Simulation summary

According to DFT-r2SCAN, the (001) surface of ZrCuSiP (P4/nmm) has an Ead (intact NH3, r2SCAN) of -0.66 eV.